Calculated properties

| crystal | space group | case | functional | mean lattice constant a (of the host's cell) [Å] |
|---|---|---|---|---|
| titanium nitride | Fm$\bar{3}$m | ordered alloy formed by replacing 1 out of every 8 N atoms with F, neutral Ti8N7F cell of symmetry Fm-3m | DFT-r2SCAN | 4.270 |
| molybdenum | Im$\bar{3}$m | ordered alloy formed by replacing 1 out of every 16 Mo atoms with Ru, neutral Mo$_{15}$Ru supercell, space group Pm-3m | RPBE | 3.168 |
| copper | Fm$\bar{3}$m | ordered alloy formed by replacing 1 out of every 16 Cu atoms with Ru, charge-neutral Cu$_{15}$Ru supercell (Im-3m) | DFT-PBEsol | 3.582 |